Simulation summary

tetragonal Mg$_{2}$SnSiN$_{4}$ (space group #82), (001) biaxial strain, ε$_{∥}$ = +4.5%, ε$_{⊥}$ = 0
functional: PBEsol
mean nearest-neighbour distance: 1.934 Å
minimum first-shell coordination distance d$_{min}$ of Si: 1.799 Å
first-shell Si bond distance (max.): 1.799 Å

rhombohedral LuAl$_{2}$GaO$_{6}$ (space group #146)
functional: r2SCAN
E$_{f}$: -3.05 eV per atom